A Zn atom (bonded to 4 O at 1.89 to 2.12 Å) in a-InGaZnO4 cooled at a rate of 270 × 10¹² K/s (defect-free, quenched sample 4) was studied in HSE06 on r2SCAN geometries (remark: such values missed their lab check; a learned potential made the glass), where its quadrupole coupling C_Q of ⁶⁷Zn equals 27.5 MHz.